Computed values

Within PBEsol, CsRbGe2Cl6 (Pm) is found to have a theoretical minimum direct band gap of 3.638 eV.
La2ScTaO7 (Cmmm) was studied in HSE06, where its theoretical bandgap energy equals 4.28 eV.